Calculated properties

Task: estimate the r2SCAN meta-GGA result for α-Al$_{2}$O$_{3}$ [R$\bar{3}$c] (temperature: 300).
Answer: c-axis lattice thermal conductivity at 300 K from the Boltzmann transport equation with r2SCAN 38.80 W/(m K)
When it is measured, the thermal conductivity is 0.4 W/(cm K), or 40 W/(m K) (sapphire, single crystal, along c, 300 K).

Q: What does r2SCAN meta-GGA give for Hf14Zr2C9 [P3m1]?
A: The current spin polarization P (majority minus minority) is 0.00 %, the minimum plasma frequency over all directions is 0.70 eV, the largest principal plasma frequency is 3.19 eV, the resistivity–MFP product is 23.8 10⁻¹⁶ Ω m², the minimum ρλ over the transport axes is 16.4 10⁻¹⁶ Ω m² and the ρλ figure of merit along the least favorable axis is 264.1 10⁻¹⁶ Ω m².

Task: estimate the HSE06 hybrid DFT result for Li$_{3}$GeSb$_{3}$Te$_{7}$ [P3m1].
Answer: computed electronic band gap 0.51 eV

Q: What does r2SCAN meta-GGA give for La$_{4}$Si$_{2}$O$_{7}$S$_{3}$ [I4$_{1}$/amd]?
A: The maximum zone-center phonon frequency without the nonanalytic correction is 1012 cm-1, the Raman scattering efficiency of the strongest peak in the 120–400 cm⁻¹ range is 34.2 10⁻⁹ per cm and steradian, the fraction of the full spectrum's integrated Raman intensity due to the strongest line from 120 to 400 cm⁻¹ is 8 % and the total Raman scattering efficiency in the 120–400 cm⁻¹ range (excluding LO modes) is 240.1 10⁻⁹ per cm and steradian.